monoclinic CCrLi2O7P (P2_1, No. 4) / HSE06, on the structure from r2SCAN+U / electronic dielectric constant: 2.77
tetragonal Li2Se4SnZn (I-42m, No. 121) / r2SCAN+rVV10 / theoretical electronic band gap: 1.5 eV [measured: Li2Se4SnZn (monoclinic, Pc): band gap = 1.87 eV]
Nd2S3 (Pnma) / r²SCAN / K0: 80 GPa
TlMoO2(PO4) (Fddd) / Slack's formula on r2SCAN's elastic constants / phonon thermal conductivity at room temperature (Slack model): 0.7 W/(m K)
Al3O12Sc2Tm3 garnet, temperature: 300, grain: 20, mass of: Tm, mass: 87.6 / Boltzmann equation in r2SCAN, with Tm's mass set to 87.6 / r2SCAN Boltzmann-transport lattice thermal conductivity κ_lat at room temperature, averaged over x, y and z, with the mass of one element artificially changed: 4.99 W/(m K) / largest eigenvalue of κ_lat (r2SCAN, phonon BTE, T = 300 K, one element's mass altered): 4.99 W/(m K) / lowest directional κL at room temperature (r2SCAN, phonon BTE, mass of one element altered): 4.99 W/(m K) / κL,max/κL,min at room temperature (r²SCAN, BTE, mass of one element modified): 1.00 / direction-averaged κL at room temperature without isotope scattering (r2SCAN phonon BTE, modified atomic mass for one element): 5.08 W/(m K) / average phonon linewidth-to-frequency ratio at room temperature from the r2SCAN Boltzmann transport equation with the mass of one element modified: 1.85 %
Ba2AlSn2F11 (P32) / r²SCAN / magnetic moment: 0.0 μB per atom
cubic Al2FeSc6 (Fm-3m, No. 225) / r2SCAN, Reuss's bound at 300 K / r2SCAN-calculated K_Reuss at room temperature: 61.5 GPa
orthorhombic Hf4N6U (Cmcm, No. 63) / r2SCAN+rVV10 / largest local moment: 1.73 μ_B / magnetization: 0.00 T / abs(P(EF)): 0.00 % / E(lowest non-FM order) − E(FM): -25 meV per magnetic atom
cubic Ag3LiO4 (P-43n, No. 218) / r²SCAN / shear modulus μ: 22 GPa / modulus of elasticity in tension: 63 GPa
monoclinic Sc2SnTe4 (C2/m, No. 12) / r2SCANh / theoretical electronic band gap: 0.5 eV
(1 0 1) tetragonal ordered AgIn0.5Ga0.5Te2 surface (I-4, No. 82) / r2SCAN+rVV10 / γ_surf: 0.4 J/m^2
trigonal AuPdTe4 (P-3m1, No. 164) / r²SCAN / calculated density: 8.86 g cm⁻³ / decomposition energy (negative if stable): 30 meV atom⁻¹ / cohesive energy per atom: 2.94 eV per atom / total density of states (TDOS) at EF: 0.64 per eV per atom
rhombohedral Co8CuZr3 (R3m, No. 160), gap: HSE06 / an index that was given by hand (remark: with an index that was given by hand) / two-pitch best-focus delta of the mask: 8.9 nm / layer thickness d (OD = 3, λ = 193 nm): 50 nm / image contrast of the mask's dense lines: 93.4 % / film refractive index at 193 nm: 1.49 / imaginary part of the film's refractive index at 193 nm: 2.18
monoclinic CrGaO3 (C2/c, No. 15) / harmonic phonons in HSE06 (as a correction to r2SCAN's, with PBEsol+U's Born charges) / 1D u_rms (Ga, 298 K, HSE06): 0.061 Å / average vibrational frequency of Ga (HSE06): 256 cm^-1
orthorhombic S2Sc3Se (Immm, No. 71) / r2SCAN, for the best-conducting or the mean polarisation / lowest plasmon energy for the most conductive or the average polarisation: 2.71 eV
(2 1 0) orthorhombic BCoMo surface (Pnma, No. 62), nonmagnetic calculation / r²SCAN / γ_surf: 3.3 J/m^2